With DFT (r2SCAN), we obtain for the SiGe(001)/TiGe₂ interface an interface energy of 1.26 J/m².